At the DFT (r2SCAN) level, NiRh<sub>2</sub>LiC (P4/mmm, tetragonal) (on the lattice of MgRh2NiC) shows a computed band-gap energy of 0.00 eV. At the DFT (PBEsol) level, La<sub>6</sub>P<sub>4</sub>TeSe (C2/m, monoclinic) (remark: doubtful: it relaxed to a cell whose proportions differ from the given one's by over 8%) shows a bulk modulus of 76 GPa. According to DFT (r2SCAN), AgInSnTe4 (I-4) has a computed band-gap energy of 0.96 eV. According to DFT (r2SCAN), AgLiO<sub>2</sub> (Pmna, orthorhombic) has a formation energy per atom of -0.87 eV atom⁻¹. According to HSE06+D3, CBrN (Pmmn, orthorhombic) (at 4 GPa) has a unit cell dimension a of 3.620 Å, a b of 5.318 Å, a c of 5.601 Å, a theoretical density of 3.263 g cm⁻³, a ⟨d<sub>NN</sub>⟩ of 1.359 Å and a shortest N nearest-neighbour distance of 1.155 Å. In the lab, CBrN (Pmmn) at ambient pressure shows a density of 2.005 g/cm³. According to rigid-ion Morse (force field), SrCaSc4O8 (F-43m) (+2.25% biaxial strain in the (110) plane) (remark: without LO-TO splitting) has a highest-frequency Γ mode without LO–TO splitting of 769 cm⁻¹. According to rVV10, MoWSnS<sub>6</sub> (Cm, monoclinic) (remark: doubtful: the gap is so narrow that the bands may be inverted) has a hole conductivity effective mass (directional harmonic mean) of 0.698 m0. According to DFT (LDA), Zn<sub>2</sub>CuZr (F-43m, cubic) has a cell volume per atom of 14.4 Å³ per atom.